Calculated properties

r²SCAN run on NiPt2Cu (P4/mmm) finished: bulk modulus B0 = 223 GPa
r²SCAN run on 27H-SiC (P3m1) finished: me* in the ab plane = 0.35 m0, electron m* (∥ c) = 6.0 m0; vs lab value: SiC (4H, P63mc): electron mass 0.42 m_e (in the basal plane, 298 K); SiC (6H, P63mc): electron mass 2 m_e (along c, 300 K)
r2SCAN+rVV10 run on CoSb2S2O4F12 (P-1), 121Sb nuclear gamma resonance (NGR) spectrum finished: isomer shift (IS) at the Sb site relative to InSb = 9.79 mm/s, electric quadrupole interaction parameter eQV_zz for antimony = 3.33 mm/s, EFG tensor eigenvalue Vzz for Sb = -7.59 ×10²¹ V/m², quadrupole asymmetry parameter for antimony = 0.38
r2SCAN+U run on MgNiMnF6 (P-31c) finished: valence band edge splitting ΔEv between spin channels = 1.52 eV, opposite-spin conduction band edge above the CBM = 0.67 eV